DFT results

- ordered PbS0.5Se0.25Te0.25(10-10) slab (space group #166), 5.0 Å slab: SOGGA calculated smallest direct gap 0.864 eV
- BaSr2O3(100) slab (space group #71), 7.4 Å slab: hybrid DFT (HSE06) calculated smallest direct gap 2.834 eV
- BPSe4(100) slab (space group #82), 11.2 Å slab: WC calculated smallest direct gap 1.256 eV
- ordered In0.2Al0.8P0.2Sb0.8 (space group #82): DFT (r2SCAN) calculated smallest direct gap 1.799 eV
- GeTe (space group #156), 2D form, 2L: hybrid DFT (HSE06) calculated smallest direct gap 2.041 eV
- RbVCl6(010) slab (space group #12), 10.3 Å slab: hybrid DFT (HSE06) calculated smallest direct gap 2.026 eV
- LaAgPb (space group P63mc), (11-20) surface, 4.9 Å film: HISS+SOC calculated smallest direct gap 0.590 eV
- YHBrI (space group #164), 2D form, 1-layer: HSE06+D3 calculated smallest direct gap 4.469 eV, hole mass (harmonic mean over directions) 3.751 m_e
- ordered Ge0.75Si0.25(010) slab (space group #26), H-capped slab of thickness 20.6 Å: DFT (r2SCAN) calculated smallest direct gap 0.753 eV
- TlNO2 (space group P3121), (10-10) surface, 11.1 Å film: HSE12s calculated smallest direct gap 3.477 eV
- Ga4NP3(11-20) slab (space group #156), 5.5 Å slab: hybrid DFT (HSE06) calculated smallest direct gap 2.018 eV
- IrBiSb (space group #14): TASK (remark: doubtful: the gap is so narrow that the bands may be crossed or inverted) calculated smallest direct gap 0.431 eV